Q: What does DFT-PBEsol give for neutral Ir on the Sb site (4-fold site) in Sr₂IrRh₄Sb₃ (P4̄m2, #115) (simulation box of 30 atoms)?
A: The density of states within about 0.4 eV of the Fermi level is 0.773 states/eV per atom.

Task: estimate the DFT (LDA) result for a neutral missing La atom (next to 1 Al and 6 Sn) in La₄AlSn₃ (Pmm2, #25) (simulation box of 32 atoms).
Answer: density of states within about 0.4 eV of the Fermi level 0.816 states/eV per atom

Task: estimate the DFT-PBEsol result for Ge substituting for Ga (9-fold site) in CaAg₆Ga₄ (P6̄m2, #187) (site fraction 1/12).
Answer: density of states within about 0.4 eV of the Fermi level 0.353 states/eV per atom

Task: estimate the vdW-DF-cx result for NiAl5 (I4/mcm).
Answer: density of states within about 0.4 eV of the Fermi level 0.287 states/eV per atom